bare Ru(0001) versus hydroxylated monoclinic ZrO2(-111), with 4.5 bridging OH per nm², initial uptake of tricarbonyl(trimethylenemethane)ruthenium after the inhibitor acetic acid (100 Pa; a full layer wherever it stays), partial pressure of the precursor: 10 Pa / transition-state theory on rev-vdW-DF2//r²SCAN+rVV10 (no better than guessing on published processes) (remark: this method missed its lab check on sticking probabilities; first steps on ideal surfaces, not a film's selectivity; this approach missed its lab check on selectivity; uptake on Ru(0001) is rough; uptake on ZrO2 may be too low) / log10 of the uptake rate ratio of Ru(0001) to ZrO2 at 150 °C -5.6 / log10 of the uptake rate ratio of Ru(0001) to ZrO2 at 250 °C -4.6 / log10 of the uptake rate ratio of Ru(0001) to ZrO2 at 350 °C -4.0